First-principles data

AgZnSbO4 (I-4, #82) by HSE06 -> theoretical band gap 2.26 eV